Simulation summary

At the DD-r²SCANH+SOC level, ordered Ga0.75Al0.25P (P-4m2) shows a calculated smallest direct gap of 2.433 eV.